Relaxed structures from a DFT study of C on Si's site near the interface of SiO2 on the polar faces of 4H-SiC (model 3)

They can include metastable forms and reference structures, such as a clean host or a free molecule. Learned potentials proposed many of the starting structures, and made any amorphous part.

A periodic cell (C183H16O124Si237), relaxed in HSE06:
560
Lattice="10.6704 11.089 0 -11.524 11.089 0 -0.2774 0.1456 26.3739" pbc="T T T"
C 4.105 4.484 0.635
C 3.271 7.447 0.632
C 3.701 15.588 0.606
C 2.842 18.584 0.596
C 5.507 9.628 0.705
C -5.603 9.669 0.692
C -3.504 11.892 0.678
C 7.61 11.876 0.697
C 4.605 12.61 0.712
C -1.397 14.105 0.738
C -4.403 14.854 0.699
C 6.724 14.856 0.686
C 0.034 0.056 0.766
C 1.95 2.184 0.785
C -0.935 3.022 0.801
C 1.149 5.216 0.771
C -1.803 5.97 0.808
C -4.787 6.722 0.768
C 6.305 6.702 0.781
C 0.33 8.17 0.802
C -2.592 8.981 0.828
C 8.511 8.977 0.824
C -8.695 10.418 0.847
C 2.408 10.4 0.84
C -0.396 11.144 0.755
C -6.53 12.645 0.777
C 1.531 13.268 0.753
C 0.729 16.309 0.752
C -2.23 17.057 0.796
C -0.096 19.262 0.802
Si 3.289 13.84 1.238
Si -1.318 1.27 1.301
Si -2.234 4.246 1.345
Si 2.851 5.693 1.328
Si 5.003 7.923 1.327
Si -6.091 7.956 1.304
Si -6.928 10.903 1.309
Si 4.185 10.876 1.29
Si -1.761 12.358 1.283
Si -4.806 13.126 1.335
Si 6.314 13.118 1.321
Si -7.854 13.873 1.322
Si 0.3 14.585 1.344
Si -2.682 15.333 1.329
Si -5.689 16.067 1.323
Si 5.43 16.076 1.305
Si 2.441 16.833 1.268
Si 0.768 3.509 1.417
Si -0.108 6.456 1.381
Si -3.071 7.208 1.363
Si 2.028 8.642 1.385
Si -0.872 9.446 1.416
Si -3.929 10.193 1.371
Si 7.176 10.178 1.384
Si -0.533 17.544 1.374
Si -3.5 18.29 1.356
Si 1.597 19.753 1.384
Si -1.298 20.535 1.417
Si -9.906 11.633 1.643
Si 1.197 11.628 1.627
C -1.34 1.298 3.219
C -2.204 4.233 3.233
C -3.083 7.219 3.242
C 4.983 7.905 3.216
C -6.095 7.958 3.201
C -3.94 10.172 3.243
C -6.952 10.927 3.217
C 4.166 10.877 3.204
C -1.809 12.368 3.204
C -4.836 13.125 3.218
C 6.308 13.112 3.208
C 3.298 13.848 3.166
C 0.32 14.583 3.234
C -2.675 15.327 3.221
C -5.669 16.068 3.207
C 5.444 16.072 3.196
C 2.462 16.82 3.179
C -3.511 18.302 3.238
C 0.948 3.557 3.326
C 2.831 5.529 3.278
C -0.103 6.462 3.26
C 2.045 8.621 3.268
C -0.923 9.426 3.29
C 7.167 10.158 3.252
C -7.959 13.996 3.271
C -0.525 17.546 3.256
C 1.609 19.758 3.268
C -1.349 20.514 3.292
C -9.915 11.625 3.428
C 1.186 11.618 3.416
C 2.451 3.998 3.846
Si -3.504 5.474 3.845
Si -3.104 13.605 3.843
Si 8.024 13.601 3.846
Si 5.013 14.346 3.82
Si -6.138 14.373 3.843
Si 2.034 15.089 3.827
Si -3.953 16.563 3.843
Si 4.161 17.311 3.83
Si 0.358 1.82 3.929
Si -0.478 4.741 3.881
Si 4.553 6.163 3.855
Si 1.606 6.887 3.889
Si -1.374 7.698 3.886
Si -4.379 8.439 3.851
Si 6.713 8.418 3.856
Si -7.365 9.188 3.868
Si 3.737 9.153 3.868
Si 0.769 9.865 3.948
Si -2.224 10.655 3.875
Si 8.889 10.66 3.882
Si -5.237 11.397 3.855
Si 5.873 11.385 3.851
Si 2.917 12.132 3.886
Si -8.217 12.184 3.912
Si -0.121 12.876 3.907
Si -0.961 15.822 3.862
Si 1.185 18.032 3.872
Si -1.801 18.784 3.884
Si 0.337 20.972 3.956
C 2.46 3.999 5.535
C -3.518 5.476 5.736
C 4.59 6.213 5.738
C -4.378 8.43 5.742
C 6.719 8.425 5.745
C -5.227 11.385 5.744
C 5.873 11.382 5.741
C -3.09 13.602 5.737
C 8.012 13.601 5.74
C -6.081 14.35 5.729
C 5.016 14.346 5.718
C 2.036 15.089 5.73
C -3.947 16.564 5.737
C 4.161 17.307 5.726
C 0.322 1.783 5.796
C -0.525 4.746 5.762
C 1.604 6.951 5.77
C -1.379 7.696 5.773
C -7.36 9.175 5.759
C 3.738 9.17 5.759
C 0.761 9.898 5.819
C -2.231 10.648 5.765
C 8.869 10.647 5.769
C -8.202 12.132 5.784
C 2.903 12.133 5.77
C -0.107 12.875 5.785
C -0.952 15.827 5.754
C 1.185 18.039 5.763
C -1.805 18.783 5.771
C 0.332 20.988 5.825
Si 0.774 3.519 6.336
Si 2.881 5.703 6.325
Si -4.803 13.113 6.349
Si 6.297 13.111 6.348
Si -7.797 13.876 6.32
Si 5.44 16.073 6.345
Si -2.232 4.244 6.356
Si -0.098 6.467 6.395
Si -3.091 7.202 6.366
Si -6.084 7.937 6.369
Si 5.013 7.932 6.371
Si 2.039 8.666 6.41
Si -0.955 9.416 6.412
Si -3.943 10.15 6.369
Si 7.156 10.147 6.369
Si -6.929 10.895 6.383
Si 4.171 10.891 6.381
Si -9.915 11.639 6.413
Si 1.184 11.64 6.401
Si -1.812 12.374 6.381
Si 9.288 12.373 6.384
Si 3.316 13.862 6.365
Si 0.332 14.602 6.382
Si -2.66 15.332 6.356
Si -5.657 16.073 6.356
Si 2.462 16.809 6.372
Si -0.521 17.552 6.387
Si -3.516 18.288 6.368
Si 1.614 19.756 6.411
Si -1.382 20.502 6.415
C 0.778 3.518 8.239
C -2.223 4.249 8.233
C 2.879 5.708 8.23
C -3.083 7.204 8.247
C -4.804 13.109 8.227
C 6.295 13.107 8.228
C -7.803 13.873 8.215
C 3.308 13.86 8.245
C -2.65 15.337 8.235
C -5.659 16.074 8.236
C 5.437 16.074 8.23
C -3.509 18.291 8.249
C -0.09 6.477 8.278
C -6.088 7.934 8.255
C 5.01 7.931 8.256
C 2.035 8.672 8.295
C -0.952 9.42 8.3
C -3.94 10.14 8.254
C 7.157 10.138 8.255
C -6.936 10.892 8.261
C 4.163 10.89 8.261
C -9.919 11.641 8.3
C 1.18 11.641 8.294
C -1.807 12.369 8.255
C 9.292 12.368 8.255
C 0.337 14.601 8.27
C 2.458 16.812 8.261
C -0.515 17.563 8.275
C 1.609 19.762 8.297
C -1.379 20.507 8.303
Si -3.939 3.752 8.827
Si -6.527 12.632 8.85
Si -4.366 14.842 8.829
Si 2.042 2.285 8.903
Si -0.941 3.005 8.854
Si 4.15 4.488 8.871
Si 1.183 5.237 8.896
Si -1.797 5.98 8.876
Si -4.788 6.712 8.861
Si 6.31 6.712 8.863
Si 3.305 7.428 8.903
Si 0.33 8.196 8.943
Si -2.653 8.915 8.916
Si -5.652 9.658 8.878
Si 5.445 9.655 8.88
Si -8.639 10.401 8.914
Si 2.459 10.4 8.913
Si -0.534 11.147 8.926
Si 10.563 11.145 8.928
Si -3.516 11.871 8.855
Si 7.583 11.87 8.856
Si 4.578 12.624 8.866
Si 1.616 13.37 8.914
Si -1.375 14.092 8.869
Si 3.727 15.576 8.882
Si 0.756 16.327 8.908
Si -2.222 17.068 8.876
Si 2.881 18.526 8.918
Si -0.096 19.283 8.944
Si -3.08 20.003 8.918
C -0.942 2.994 10.734
C -3.934 3.754 10.688
C -4.779 6.715 10.736
C -3.521 11.858 10.724
C 7.577 11.858 10.725
C -6.535 12.628 10.735
C 4.567 12.623 10.748
C -1.374 14.081 10.746
C -4.36 14.844 10.689
C -5.205 17.804 10.737
C -0.114 0.065 10.835
C 4.144 4.49 10.764
C 1.178 5.242 10.796
C -1.778 5.985 10.757
C 3.298 7.428 10.816
C -2.641 8.905 10.826
C 5.443 9.649 10.763
C -5.655 9.651 10.76
C -8.643 10.406 10.804
C 2.456 10.406 10.806
C -0.541 11.155 10.835
C -9.478 13.38 10.812
C 1.619 13.378 10.821
C 3.718 15.578 10.773
C 0.75 16.331 10.805
C -2.204 17.073 10.758
C 2.872 18.522 10.825
C -3.068 19.993 10.829
C 0.337 8.212 10.859
C -0.089 19.299 10.861
Si -2.213 4.247 11.293
Si -5.222 4.986 11.292
Si -4.805 13.111 11.264
Si 6.296 13.11 11.27
Si -2.642 15.336 11.299
Si -5.651 16.075 11.289
Si 0.741 3.518 11.396
Si -3.073 7.159 11.426
Si -6.073 7.919 11.379
Si 5.022 7.917 11.377
Si -3.943 10.139 11.375
Si 7.155 10.138 11.378
Si -6.927 10.895 11.376
Si 4.173 10.892 11.384
Si 1.18 11.65 11.431
Si -9.917 11.651 11.426
Si -1.858 12.383 11.418
Si 9.241 12.384 11.414
Si 0.312 14.607 11.403
Si -3.5 18.247 11.427
Si 2.872 5.702 11.463
Si -0.085 6.479 11.452
Si -9.047 8.698 11.486
Si 2.051 8.696 11.482
Si -0.948 9.439 11.508
Si -7.764 13.871 11.454
Si 3.335 13.868 11.461
Si 2.446 16.792 11.467
Si -0.512 17.568 11.457
Si -1.374 20.528 11.509
C -2.187 4.258 13.113
C -5.24 4.992 13.104
C -4.81 13.089 13.072
C 6.29 13.089 13.077
C -2.614 15.349 13.12
C -5.669 16.08 13.102
C -6.067 7.885 13.25
C -3.956 10.113 13.247
C 0.709 3.526 13.275
C -3.068 7.109 13.349
C 5.028 7.883 13.25
C 7.141 10.113 13.251
C -6.906 10.889 13.258
C 4.194 10.888 13.267
C -9.917 11.686 13.308
C 1.18 11.685 13.313
C -1.915 12.397 13.341
C 9.184 12.397 13.339
C 0.282 14.615 13.283
C -3.496 18.198 13.35
C 2.864 5.681 13.422
C -0.059 6.494 13.371
C -9.013 8.729 13.419
C 2.084 8.728 13.418
C -7.728 13.877 13.432
C 3.371 13.876 13.44
C 2.438 16.771 13.425
C -0.488 17.583 13.376
C -0.942 9.467 13.467
C -1.367 20.556 13.467
Si 0.239 1.804 13.825
Si -2.814 2.661 13.839
Si 4.633 6.141 13.848
Si -4.355 8.355 13.825
Si 6.742 8.354 13.825
Si -5.2 11.426 13.752
Si 5.901 11.428 13.763
Si -0.189 12.893 13.829
Si -3.244 13.749 13.838
Si 4.207 17.233 13.846
Si -0.583 4.767 13.873
Si -3.559 5.268 13.858
Si -7.238 9.167 13.948
Si -8.162 12.12 13.902
Si 2.935 12.118 13.909
Si -5.876 14.394 13.865
Si 5.225 14.396 13.87
Si -1.011 15.857 13.883
Si -3.989 16.357 13.859
Si 2.389 3.92 14.023
Si 1.652 7.003 14.027
Si -1.382 7.689 13.999
Si 3.859 9.165 13.951
Si -2.321 10.668 13.984
Si 8.779 10.667 13.984
Si 1.963 15.009 14.028
Si 1.224 18.093 14.026
Si -1.81 18.779 14.002
Si -10.288 10.002 14.056
Si 0.808 10 14.056
C -3.931 3.736 15.081
C -4.365 14.822 15.079
O 0.091 1.877 15.436
O 6.711 8.248 15.449
O -4.384 8.254 15.449
O -5.078 11.647 15.366
O 6.036 11.655 15.377
O -0.34 12.969 15.44
O -0.891 4.841 15.504
O -6.241 5.943 15.456
O 4.854 5.931 15.458
H -1.4 7.658 15.481
O -8.101 11.94 15.525
O 2.995 11.932 15.531
O -1.316 15.933 15.515
H -1.83 18.749 15.483
O -6.861 9.144 15.577
O 4.237 9.142 15.58
O -2.642 10.687 15.617
O 8.463 10.68 15.618
O 2.049 3.643 15.653
O 1.775 7.206 15.665
O -10.08 10.257 15.7
O 1.011 10.253 15.7
O 1.623 14.731 15.658
O 1.342 18.297 15.663
H -3.927 3.732 16.165
H -4.362 14.814 16.163
Si -3.993 11.106 16.43
Si 7.118 11.099 16.44
Si 1.013 2.658 16.499
Si -5.539 8.743 16.471
Si 5.559 8.738 16.472
Si 0.586 13.747 16.503
Si -9.124 11.269 16.58
Si 1.966 11.264 16.583
Si 4.286 17.138 17.05
Si -0.584 4.894 17.088
Si 4.714 6.04 17.054
Si -1.004 15.983 17.1
Si 1.866 6.766 17.221
Si 1.439 17.86 17.217
O -4.794 9.95 17.255
O 6.306 9.943 17.256
O -9.819 12.549 17.316
O 1.274 12.546 17.317
O -3.636 12.297 17.44
O 0.005 3.441 17.491
O 0.59 5.882 17.484
O 3.18 5.883 17.475
O -5.873 7.53 17.484
O 5.223 7.523 17.482
O 7.499 12.268 17.468
O -0.415 14.53 17.5
O 0.169 16.972 17.494
O 2.753 16.979 17.471
O -8.374 10.549 17.802
O 2.702 10.54 17.811
O -6.017 15.939 17.783
O 5.072 15.941 17.77
O -1.768 5.502 18.017
O -2.179 16.581 18.046
O 1.828 7.846 18.424
O 1.407 18.951 18.41
Si -3.924 12.745 18.942
Si 7.179 12.75 18.954
O -4.471 14.264 19.007
O 6.596 14.253 18.974
Si -5.781 15.193 19.195
Si 5.29 15.181 19.175
Si -1.47 6.271 19.442
O -0.582 7.644 19.436
Si -8.497 10.539 19.416
Si 2.565 10.541 19.424
O -0.996 18.748 19.427
Si -1.896 17.383 19.455
O -7.037 14.275 19.639
O 4.032 14.259 19.606
Si 0.917 8.214 19.727
O -5.008 11.776 19.669
O 6.112 11.766 19.685
O -2.524 12.629 19.745
Si 0.502 19.318 19.715
O -9.918 9.838 19.833
O 1.151 9.826 19.838
O 8.564 12.719 19.793
O -7.246 9.619 19.905
O 3.819 9.637 19.927
O -2.919 6.677 20.008
O -3.352 17.83 19.97
O -8.436 12.034 20.055
O 2.614 12.039 20.057
O -5.115 5.21 20.305
O -0.681 5.172 20.348
O -5.511 16.324 20.313
O -1.147 16.313 20.425
O -5.213 7.855 20.533
O 5.861 7.887 20.49
Si 3.407 13.279 20.745
Si -4.323 6.531 20.783
Si -7.664 13.276 20.761
Si -4.747 17.675 20.755
Si -6.308 8.94 21.034
Si 4.768 8.948 21.038
O 1.372 7.626 21.179
O 0.951 18.724 21.165
Si -5.238 11.697 21.281
Si 5.846 11.699 21.293
Si -2.44 12.705 21.35
Si 8.609 12.81 21.399
O -5.497 10.167 21.732
O 5.578 10.17 21.747
O -6.486 12.637 21.671
O 4.586 12.636 21.65
O 2.494 14.164 21.735
O -1.704 3.221 21.837
Si -0.74 4.512 21.818
O -8.595 14.139 21.754
O -1.988 14.175 21.766
Si -1.167 15.548 21.845
O -1.42 11.633 21.982
O 9.683 11.791 22.031
O -3.908 12.33 21.95
O 7.159 12.35 21.981
O 2.799 5.694 22.101
O 3.817 8.135 22.05
O -7.28 8.163 22.052
O 2.393 16.814 22.102
Si 2.48 7.271 22.308
O -4.399 17.514 22.329
Si 2.054 18.388 22.302
O 0.695 4.138 22.425
O -3.991 6.31 22.357
O 0.289 15.283 22.461
Si 2.293 4.249 22.624
Si 1.892 15.368 22.623
O -1.427 5.608 22.77
O -1.97 16.468 22.876
O -2.284 9.536 23.285
O 8.736 9.687 23.289
Si -2.845 5.942 23.424
Si -1.595 10.993 23.446
Si -3.315 17.099 23.439
Si 9.49 11.108 23.473
O 2.045 7.565 23.88
O 1.596 18.711 23.86
O -0.13 11.045 24.124
O -11.234 11.077 24.139
O 2.675 4.175 24.212
O 2.322 15.284 24.198
O -2.789 18.393 24.231
O -3.243 4.779 24.446
O -2.555 7.209 24.361
Si -3.047 8.714 24.45
O -2.542 11.822 24.445
Si -3.435 19.832 24.431
O -4.654 8.721 24.524
O 8.586 11.969 24.491
O 6.489 8.573 24.567
O 4.895 15.31 24.614
O -3.957 16.161 24.557
O 3.991 9.041 24.73
O -7.149 9.145 24.706
O 5.987 11.039 24.696
O -5.214 11.201 24.708
O 6.588 13.462 24.706
O -4.235 13.595 24.67
O -6.311 15.07 24.669
O 4.09 6.341 24.789
O 3.643 17.524 24.773
Si 3.887 4.762 25.138
Si 3.186 7.669 25.083
Si -7.933 7.759 25.059
Si 3.508 15.94 25.113
Si 5.409 9.62 25.23
Si -5.738 9.741 25.209
Si -3.94 12.111 25.195
Si 7.147 12.062 25.222
Si -4.8 14.975 25.227
Si 6.347 14.95 25.203
Si -10.705 11.504 25.592
Si 0.393 11.482 25.577
O 0.94 13.051 25.728
O 1.365 1.982 25.759
O -2.53 9.377 25.819
O 8.564 9.412 25.815
O 1.737 10.545 25.808
O -9.361 10.567 25.813
H 0.828 5.336 26.048
H -5.044 6.875 26.047
H 4.341 12.736 25.988
H -1.642 14.273 26.015
H 0.395 16.447 26.029
H -1.113 3.211 26.081
H -2.054 6.129 26.093
H 6.046 6.844 26.061
H 0.052 8.328 26.08
H -6.851 12.82 26.053
H -2.477 17.224 26.08
H -0.374 19.422 26.08
